| crystal | symmetry | case | method | remark | result |
|---|---|---|---|---|---|
| rutile (TiO2) | - | Ru_{Ti} center, charge 0, spin 1, about D2h symmetry, nucleus: O with 1 Ru at 1.95 Å and 2 Ti at 1.99 Å, 1.95 Å from the atom with the most spin, mean of 2 alike | r2SCAN on HSE06 geometries | - | nuclear quadrupole coupling constant of ¹⁷O -3.27 MHz; atomic spin population (Voronoi partitioning) 0.116 electrons |
| monoclinic HfO2 | P21/c | La on Hf's site next to interstitial Cu, charge -1, spin 1/2, about C1 symmetry, nucleus: O with 4 Hf at 2.08 to 2.32 Å and 1 Cu at 2.23 Å, 2.23 Å from the atom with the most spin | r2SCAN on HSE06 geometries | this charge is never the stable one | nuclear quadrupole coupling constant of ¹⁷O 1.44 MHz; atomic spin population (Voronoi partitioning) 0.083 electrons |
| alpha-quartz SiO2 | #154 | N_{O}-Zr_{Si} pair, charge +2, spin 1/2, about C1 symmetry, nucleus: O with 2 Si at 1.58 to 1.61 Å, 3.45 Å from the atom with the most spin | r2SCAN on HSE06 geometries | - | nuclear quadrupole coupling constant of ¹⁷O -4.93 MHz; atomic spin population (Voronoi partitioning) 0.015 electrons |
| monoclinic ZrO2 | #14 | Rh_{Zr} center, charge +2, spin 3/2, about C1 symmetry, nucleus: O with 3 Zr at 2.06 to 2.14 Å, 5.25 Å from the atom with the most spin | DD-PBE0 on HSE06 geometries | a lower, rearranged state exists; the sign means little, as η is near 1 | nuclear quadrupole coupling constant of ¹⁷O -0.52 MHz |
| ordered Hf0.5Zr0.5O2 | #7 | Y_{Hf}-V_{O} pair, polar orthorhombic phase, Hf and Zr in alternate (001) planes, charge 0, spin 1/2, on the O site with 2 Hf and 1 Zr at a mean 2.11 Å, about C1 symmetry, nucleus: O with 2 Hf at 2.02 to 2.21 Å and 1 Zr at 2.15 Å, 4.05 Å from the atom with the most spin | r2SCAN on HSE06 geometries | - | nuclear quadrupole coupling constant of ¹⁷O 1.54 MHz; atomic spin population (Voronoi partitioning) 0.038 electrons |
| α-Al2O3 | R-3c | Hf on Al's site next to Hf on Al's site, charge +1, spin 1/2, about D3 symmetry, nucleus: O with 3 Al at 1.85 to 2.00 Å and 1 Hf at 2.01 Å, 2.01 Å from the atom with the most spin, mean of 6 alike | HSE06 | the sign means little, as η is near 1 | nuclear quadrupole coupling constant of ¹⁷O 2.36 MHz; asymmetry parameter of the electric-field-gradient (EFG) tensor 0.91 |
| hafnon (HfSiO4) | - | F_{O}-H_{i} pair, charge +1, spin 1/2, about C1 symmetry, nucleus: O with 1 Si at 1.61 Å and 2 Hf at 2.15 to 2.25 Å, 2.06 Å from the atom with the most spin | r2SCAN on HSE06 geometries | this charge is never the stable one | nuclear quadrupole coupling constant of ¹⁷O -2.83 MHz; atomic spin population (Voronoi partitioning) 0.085 electrons |
| rock salt MgO | - | Li_{Mg}-Ti_{Mg} pair, charge 0, spin 1/2, about Cs symmetry, nucleus: O with 1 Ti at 2.05 Å, 4 Mg at 2.06 to 2.11 Å and 1 Li at 2.21 Å, 2.05 Å from the atom with the most spin | r2SCAN on HSE06 geometries | - | nuclear quadrupole coupling constant of ¹⁷O -0.89 MHz; atomic spin population (Voronoi partitioning) 0.031 electrons |
| tetragonal GeO2 | - | As_{Ge}-V_{O} pair, charge 0, spin 1/2, about Cs symmetry, nucleus: O with 3 Ge at 1.85 to 1.94 Å, 1.94 Å from the atom with the most spin | r2SCAN on HSE06 geometries | this charge is never the stable one | nuclear quadrupole coupling constant of ¹⁷O 7.58 MHz; atomic spin population (Voronoi partitioning) 0.067 electrons |
| rutile SnO2 | - | Tc_{Sn} center, charge 0, spin 3/2, about D2h symmetry, nucleus: O with 3 Sn at 2.06 Å, 4.26 Å from the atom with the most spin, mean of 8 alike | r2SCAN on HSE06 geometries | - | nuclear quadrupole coupling constant of ¹⁷O 6.40 MHz; atomic spin population (Voronoi partitioning) 0.002 electrons |
| wurtzite ZnO | - | Rh_{Zn} center, charge 0, spin 3/2, about C3v symmetry, nucleus: O with 4 Zn at 1.96 to 1.98 Å, 5.01 Å from the atom with the most spin, mean of 6 alike | r2SCAN on HSE06 geometries | the sign means little, as η is near 1 | nuclear quadrupole coupling constant of ¹⁷O 0.17 MHz |
| beta-Ga2O3 | C2/m | Zn on Ga's site next to a vacancy of O, charge 0, spin 1/2, on the O site with 3 Ga at a mean 1.91 Å and the Ga site with 6 O at a mean 2.00 Å, about C1 symmetry, nucleus: O with 3 Ga at 1.88 to 2.03 Å and 1 Zn at 2.16 Å, 4.27 Å from the atom with the most spin | r2SCAN on HSE06 geometries | this charge is never the stable one | nuclear quadrupole coupling constant of ¹⁷O -3.17 MHz; atomic spin population (Voronoi partitioning) 0.014 electrons |